DFT results

## magnesium boron nitride in P4/mmm, no. 123, Mg 2p3/2 level
hybrid DFT (HSE06) results
core-level binding energy referenced to the VBM: 49.38 eV

## CsYZnSe$_{3}$ in Cmcm, no. 63
r2SCAN and r2SCAN+rVV10 results
static dielectric constant κ: 10.2